{"compound": "LiAuGa2Te4", "space_group": "I-4", "method": "r2SCAN+rVV10", "electron band mass [m_e]": 0.13}
{"compound": "Ca2PaS4", "space_group": "No. 55", "method": "r²SCAN", "electron band mass [m_e]": 4.80}
{"compound": "Ba8P3NBr4", "space_group": "R-3m", "method": "r2SCAN+rVV10", "electron band mass [m_e]": 0.55}
{"compound": "Na3Sc2NpSe6", "space_group": "No. 12", "method": "r²SCAN", "electron band mass [m_e]": 0.79}
{"compound": "Na2ThAs2", "space_group": "P-3m1", "method": "r2SCAN+rVV10", "electron band mass [m_e]": 0.72}
{"compound": "C22H28I4N4O2PtS2", "space_group": "No. 2", "method": "r2SCAN+rVV10", "electron band mass [m_e]": 1.00}
{"compound": "C5H7Br2ClN2O", "space_group": "P21/c", "method": "r2SCAN+rVV10", "electron band mass [m_e]": 5.30}
{"compound": "KAg2Cd2F7", "space_group": "Imm2", "method": "r²SCAN", "electron band mass [m_e]": 0.60}
{"compound": "Na5InCl6", "space_group": "No. 12", "method": "r2SCAN+rVV10", "electron band mass [m_e]": 0.88}
{"compound": "Sc2SnS4", "space_group": "No. 63", "method": "r²SCAN", "electron band mass [m_e]": 0.68}
{"compound": "Bi2MgSe4", "space_group": "No. 166", "method": "r2SCAN+rVV10", "electron band mass [m_e]": 0.21}
{"compound": "C6H6BFO2", "space_group": "No. 14", "method": "r2SCAN+rVV10", "electron band mass [m_e]": 5.80}
{"compound": "La3UO7", "space_group": "No. 63", "method": "r2SCAN+U", "electron band mass [m_e]": 5.10}
{"compound": "delta-magnesium borohydride", "method": "r²SCAN", "electron band mass [m_e]": 0.62}
{"compound": "CsMgVBr6", "space_group": "No. 5", "method": "r2SCAN+U+rVV10", "electron band mass [m_e]": 7.30}
{"compound": "Ba4SbAsBr2", "space_group": "No. 10", "method": "r2SCAN+rVV10", "electron band mass [m_e]": 0.45}
{"compound": "RbAgPS3", "space_group": "No. 12", "method": "r2SCAN+rVV10", "electron band mass [m_e]": 0.41}
{"compound": "Ca4P6N12S", "space_group": "I-43m", "method": "r²SCAN", "electron band mass [m_e]": 0.55}
{"compound": "K2PmYS4", "space_group": "No. 10", "method": "r2SCAN+rVV10", "electron band mass [m_e]": 0.60}
{"compound": "Ca4CoO6", "space_group": "No. 167", "method": "r2SCAN+U", "electron band mass [m_e]": 7.40}
{"compound": "CoAu2InO6", "space_group": "C2/c", "method": "r2SCAN+U", "electron band mass [m_e]": 2.20}
{"compound": "Ba3Ga2Sb4", "space_group": "No. 15", "method": "r2SCAN+rVV10", "electron band mass [m_e]": 0.53}
{"compound": "Tl2TiCl2F4", "space_group": "No. 12", "method": "r²SCAN", "electron band mass [m_e]": 14.00}
{"compound": "K3WN3", "space_group": "Cmcm", "method": "r²SCAN", "electron band mass [m_e]": 0.55}
{"compound": "SrZnF4", "space_group": "P21/c", "method": "r²SCAN", "electron band mass [m_e]": 0.54}
{"compound": "AgZnScF6", "space_group": "No. 163", "method": "r²SCAN", "electron band mass [m_e]": 0.59}
{"compound": "BaSrMgTeO6", "space_group": "No. 216", "method": "r²SCAN", "electron band mass [m_e]": 0.39}
{"compound": "Pb4CmF11", "space_group": "R3m", "method": "r²SCAN", "electron band mass [m_e]": 20.00}
{"compound": "Na4B2O5", "space_group": "No. 15", "method": "r²SCAN", "electron band mass [m_e]": 0.54}
{"compound": "C15H14N4O5", "space_group": "No. 2", "method": "r2SCAN+rVV10", "electron band mass [m_e]": 7.30}
{"compound": "Na4Au2SbAs", "space_group": "No. 38", "method": "r²SCAN", "electron band mass [m_e]": 0.20}
{"compound": "SrYAgSe3", "space_group": "No. 62", "method": "r2SCAN+rVV10", "electron band mass [m_e]": 0.73}